| formula | space group | case | method | a-axis ρ₀λ figure of merit in the constant-mean-free-path approximation [×10⁻¹⁶ Ω m²] | product of bulk resistivity and electron mean free path for current along b, with constant mean free path [×10⁻¹⁶ Ω m²] | resistivity–mean free path product for transport along c, constant-λ approximation [×10⁻¹⁶ Ω m²] | resistivity-mean free path product ρλ in the constant-λ approximation (from the orientationally averaged conductivity) [×10⁻¹⁶ Ω m²] |
|---|---|---|---|---|---|---|---|
| CaCuSn | Imm2 | r2SCAN-relaxed structure, a < c < b | r2SCAN + spin-orbit coupling | 16.3 | 43.3 | 38.7 | 27.2 |